Calculated properties

Sr3MgC8 in #8
functional: r²SCAN+D4
remark: doubtful: it includes the strain energy of another functional's geometry
energy of mixing ΔE_mix (reference states: MgC2 and SrC2, both in space group C2/m): 44.37 meV per atom